DFT results

| Formula | Symmetry | System | Theory | Result |
|---|---|---|---|---|
| La3Pt2Ge2 | Immm, No. 71 | - | HSE03+SOC | average DOS within approximately ±0.2 eV of the Fermi level 0.551 states/eV per atom |
| AgF2 (argentic fluoride) | Immm, No. 71 | - | r2SCAN+D3(BJ) | average DOS within approximately ±0.2 eV of the Fermi level 0.494 states/eV per atom; Fermi-surface average of v_F 2.272 10⁵ m/s |
| YPdGa | P-62m, No. 189 | - | TM | average DOS within approximately ±0.2 eV of the Fermi level 0.660 states/eV per atom |
| MnCuZn6 | P4/mmm, No. 123 | +3% equibiaxial strain in (001), other strain components zero | PBEsol+SOC | average DOS within approximately ±0.2 eV of the Fermi level 0.332 states/eV per atom; maximum local spin moment 3.140 μB; maximum absolute local orbital moment 0.013 μB |
| YHf4Mn5 | P4/mmm, No. 123 | - | DFT-r2SCAN | average DOS within approximately ±0.2 eV of the Fermi level 0.970 states/eV per atom; spin polarization near E_F -67.73 %; maximum local spin moment 3.163 μB |
| CaCu2Ga | R-3m, No. 166 | - | r2SCAN+D4 | average DOS within approximately ±0.2 eV of the Fermi level 0.388 states/eV per atom; Fermi-surface average of v_F 7.674 10⁵ m/s |
| LaErLi2Si2 | P-3m1, No. 164 | - | DFT-r2SCAN | average DOS within approximately ±0.2 eV of the Fermi level 0.370 states/eV per atom; spin polarization near E_F -47.40 %; maximum local spin moment 2.977 μB |
| alpha-molybdenum diboride | - | - | AM05 | average DOS within approximately ±0.2 eV of the Fermi level 0.492 states/eV per atom; Fermi-surface average of v_F 6.469 10⁵ m/s |